Simulation summary

A (20-1)-oriented surface of Cu7HfN16Ta7Tc [C2/m] was studied in r2SCAN, where its surface energy equals 1.11 J/m2.

A (001)-oriented surface of Sb4Se5Te [P2/m] was studied in r²SCAN+rVV10, where its surface energy equals 0.16 J/m2.

Within r2SCAN, a (110)-oriented surface of Pd5Tl3 [C2/c] is found to have a surface energy of 1.00 J/m2.

A (11-1)-oriented surface of As8Ca3Fe8La [C2/m] was studied in r2SCAN, where its surface energy equals 0.68 J/m2.